amorphous Al2O3 surface with 7.2 OH groups per nm² after chemisorption of Mo(C6H6)2 as Mo(C6H6)* with elimination of C6H6, reaction Mo(C6H6)* + H2 → MoH(C6H6·H)*, 1.11 nm² cell, gas at 10 Pa; transition-state theory on optB88-vdW//r2SCAN+rVV10 (remark: not checked against measurements; a lower path may exist; one patch of a glass that a learned potential made; the precursor's own reaction is doubtful; the slab has a lower form; with estimated vibrations); log10 of the rate constant of the reaction from the adsorbed state in s⁻¹ (250 °C) 3.0
amorphous Ta2O5 with 4.7 OH per nm², reaction O-H* + MoO2Cl2 → O-MoOCl2(OH)* at a full inhibitor layer of ethanol (bound by EtOH + OH* → C2H5O* + H2O; 4.7 per nm²), less one molecule per cell,, 1.27 nm² cell, gas at 10 Pa; transition-state theory on rev-vdW-DF2//r2SCAN+rVV10 (remark: not checked against measurements; one patch of a glass that a learned potential made; the slab has a lower form; with estimated vibrations); log10 of the rate constant of the reaction from the adsorbed state in s⁻¹ (400 °C) 9.0
bare Ru(0001), reaction [C4H11O3P]* + Ru(tmm)(CO)3 → [C4H11O3P]Ru(tmm)(CO)2* + CO (Ru(tmm)(CO)3 = tricarbonyl(trimethylenemethane)ruthenium) at a full inhibitor layer of butylphosphonic acid (bound by BuPO3H2 → PC4H10O3* + ½ H2; 5.7 per nm²), less one molecule per cell,, 1.57 nm² cell, gas at 10 Pa; transition-state theory on rev-vdW-DF2//r2SCAN+rVV10 (remark: not checked against measurements; from a constrained structure, not a true saddle; the reference layer relaxed to a lower form; with estimated vibrations); log10 of the rate constant of the reaction from the adsorbed state in s⁻¹ (250 °C) -27.1
amorphous TiO2 with 4.1 OH/nm², reaction Ru(tmm)(CO)3 → Ru(tmm)(CO)2* + CO (Ru(tmm)(CO)3 = tricarbonyl(trimethylenemethane)ruthenium) at a full inhibitor layer of (dimethylamino)trimethylsilane (bound by SiMe3(NMe2) + H* → SiC3H9* + C2H7N; 3.4 per nm²), less one molecule per cell,, 1.46 nm² cell, gas at 10 Pa; transition-state theory on HSE06-D3(BJ)//r2SCAN+rVV10 (remark: not checked against measurements; one patch of a glass that a learned potential made; with estimated vibrations); log10 of the rate constant of the reaction from the adsorbed state in s⁻¹ (250 °C) -4.9
amorphous HfO2 with 6.7 OH per nm², reaction C3H7Cl2Si* + H2O → C3H8Cl2OSi + H* at a full inhibitor layer of trichloro(propyl)silane (bound by Si(nPr)Cl3 + H* → SiC3H7Cl2* + HCl; 2.5 per nm²), 1.19 nm² cell, gas at 10 Pa; transition-state theory on optB88-vdW//r2SCAN+rVV10 (remark: r2SCAN+rVV10 missed its lab check on layers' densities and losses; a higher saddle may lie on the way; a lower path may exist; one patch of a glass that a learned potential made; other bonds change too; with estimated vibrations); log10 of the rate constant of the reaction from the adsorbed state in s⁻¹ (250 °C) -2.9
Si(100)-2×1:H, with a single H on every dimer atom, reaction RuCpEt(CO)2 → Ru(C5H5)Et(CO)* + CO (RuCpEt(CO)2 = dicarbonyl(cyclopentadienyl)(ethyl)ruthenium), 1.18 nm² cell, gas at 10 Pa; transition-state theory on HSE06-D3(BJ)//r2SCAN+rVV10 (remark: r2SCAN+rVV10 missed its lab check on sticking probabilities; a lower path may exist; with estimated vibrations); log10 of the rate constant of the reaction from the adsorbed state in s⁻¹ (250 °C) -9.8
a-Si3N4 surface bearing 4.3 NH2 groups and 4.3 NH groups per nm², reaction N-[C4H8O]* + HfI4 → N-HfI3* + [C4H8O]I* at a full inhibitor layer of butanal (bound by butanal → C4H8O*; 0.9 per nm²), 1.16 nm² cell, gas at 10 Pa; transition-state theory on optB88-vdW//r2SCAN+rVV10 (remark: not checked against measurements; an unconfirmed saddle; its edge-sharing tetrahedra may be unusually reactive; one patch of a glass that a learned potential made; the slab has a lower form; with estimated vibrations); log10 of the rate constant of the reaction from the adsorbed state in s⁻¹ (250 °C) 3.5
amorphous SiO2 dried to 1.4 free OH per nm², with strained Si atoms exposed, reaction SiCl4 → SiCl3* + Cl*, 1.45 nm² cell, gas at 10 Pa; transition-state theory on ωB97M-V//r2SCAN+rVV10 (remark: r2SCAN+rVV10 missed its lab check on sticking probabilities; one patch of a glass that a learned potential made; the slab has a lower form; with estimated vibrations); log10 of the rate constant of the reaction from the adsorbed state in s⁻¹ (250 °C) 2.2
native cobalt oxide, modelled as wurtzite CoO(0001) with 5.7 bridging OH/nm², reaction [C2H3O2]* + Ru(EtCp)2 → EtCp* + [C2H3O2]Ru(EtCp)* (Ru(EtCp)2 = bis(ethylcyclopentadienyl)ruthenium) at a full inhibitor layer of acetic acid (bound by AcOH + OH* → C2H3O2* + H2O; 5.7 per nm²), 1.40 nm² cell, gas at 10 Pa; transition-state theory on optB88-vdW//r2SCAN+rVV10 (remark: not checked against measurements; from a constrained structure, not a true saddle; this method nearly closes the oxide's gap; with estimated vibrations); log10 of the rate constant of the reaction from the adsorbed state in s⁻¹ (250 °C) -27.6
bare W(110), reaction HfCp(OMe)3 → Hf(C5H5)(OMe)2* + OMe* (HfCp(OMe)3 = (cyclopentadienyl)trimethoxohafnium) at a full inhibitor layer of bis(dimethylamino)dimethylsilane (bound by SiMe2(NMe2)2 → SiC4H12N* + C2H6N*; 1.3 per nm²), 1.48 nm² cell, gas at 10 Pa; transition-state theory on optB88-vdW//r2SCAN+rVV10 (remark: not checked against measurements; a spectator ligand has slipped on or left its metal; an unconfirmed saddle; the inhibitors move aside, over an unknown barrier; with estimated vibrations); log10 of the rate constant of the reaction from the adsorbed state in s⁻¹ (250 °C) -13.5
Si0.5Ge0.5(100), with OH on each dimer's Si and H on its Ge, on alternate sides of the row, reaction Ge-H* + aniline → Ge-NHPh* + H2, 1.22 nm² cell, gas at 10 Pa; transition-state theory on ωB97M-V//r2SCAN+rVV10 (remark: r2SCAN+rVV10 missed its lab check on sticking probabilities; one random arrangement of the alloy; with estimated vibrations); log10 of the rate constant of the reaction from the adsorbed state in s⁻¹ (250 °C) -5.0
bare Cu(111), reaction [C4H9S]* + HfCp(NMe2)3 → NMe2* + [C4H9S]Hf(C5H5)(NMe2)2 (HfCp(NMe2)3 = (cyclopentadienyl)tris(dimethylamido)hafnium) at a full inhibitor layer of butanethiol (bound by BuSH → C4H9S* + ½ H2; 6.1 per nm²), less one molecule per cell,, 1.48 nm² cell, gas at 10 Pa; transition-state theory on optB88-vdW//r2SCAN+rVV10 (remark: not checked against measurements; a surface atom is drawn up, over an unknown barrier; an inhibitor lifts off the surface, over an unknown barrier; from a constrained structure, not a true saddle; with estimated vibrations); log10 of the rate constant of the reaction from the adsorbed state in s⁻¹ (250 °C) -14.8
hydroxylated (-111) surface of monoclinic ZrO2, with 4.5 bridging OH groups per nm², reaction O-H* + Hf(NMe2)4 → O-Hf(NMe2)3* + HNMe2 (Hf(NMe2)4 = tetrakis(dimethylamido)hafnium) at a full inhibitor layer of butanethiol (bound by BuSH + OH* → C4H9S* + H2O; 3.0 per nm²), 1.33 nm² cell, gas at 10 Pa; transition-state theory on ωB97M-V//r2SCAN+rVV10 (remark: not checked against measurements; with estimated vibrations); log10 of the rate constant of the reaction from the adsorbed state in s⁻¹ (250 °C) -4.8
bare Mo(110), reaction Ru(EtCp)2 → Ru(EtCp)* + EtCp* (Ru(EtCp)2 = bis(ethylcyclopentadienyl)ruthenium) at a full inhibitor layer of acetic acid (bound by AcOH → C2H3O* + O* + ½ H2; 3.9 per nm²), 1.54 nm² cell, gas at 10 Pa; transition-state theory on optB88-vdW//r2SCAN+rVV10 (remark: not checked against measurements; from a constrained structure, not a true saddle; the top may be a constrained point on the way into the layer; with estimated vibrations); log10 of the rate constant of the reaction from the adsorbed state in s⁻¹ (250 °C) -9.8